DFT results

LDA run on Pb₂Sn₂S₂SeTe (#6), superlattice, 2/2 stacking finished: calculated energy gap = 0.00 eV
GFN1-xTB (tight binding) run on Si finished: bulk elastic modulus = 84 GPa; vs observed: bulk modulus = 99 GPa (diamond)
GW (G0W0 from PBE) run on SnGe₃S₂TeSe (#6), superlattice, 1/1 stacking finished: calculated energy gap = 0.56 eV
LDA run on WS₂, atomically thin sheet, 2L, θ = 180°, S atop S finished: bilayer E_bind per unit area = 0.082 J/m2
PET-MAD-S 1.6 (machine-learned potential) run on AlInGaP2As (Pmm2), 1 + 1 superlattice finished: bulk elastic modulus = 69 GPa
PBE run on Cu₂Ni₂RhCo (#156), superlattice, 2/2 stacking finished: electronic density of states near the Fermi level (within about 0.4 eV) = 1.121 states/eV per atom, spin polarization near the Fermi level = -45.70 %, maximum site-projected spin moment = 1.682 Bohr magnetons
HSE06 run on SnS₂, atomically thin sheet, 2L, θ = 180°, S atop S finished: calculated energy gap = 2.30 eV
PBEsol run on PbSnCSi (#25), superlattice, 3/3 stacking finished: calculated energy gap = 0.00 eV
PET-OMat-S (machine-learned potential) run on BiSn₂Ni₃Sb (#6), superlattice, 2/2 stacking finished: volume = 19.1 Å^3/atom
r2SCAN run on NiNbZrHfSi₄ (#6), superlattice, 1/1 stacking finished: electronic density of states near the Fermi level (within about 0.4 eV) = 0.424 states/eV per atom
PBEsol run on SnCu₂Mg₂Sb (#115), superlattice, 1/1 stacking finished: electronic density of states near the Fermi level (within about 0.4 eV) = 0.256 states/eV per atom
MACE-MPA-0 (machine-learned potential) run on ordered Ta₀.₅Nb₀.₅N (#25), superlattice, 2/2 stacking finished: formation energy = -0.99 eV atom⁻¹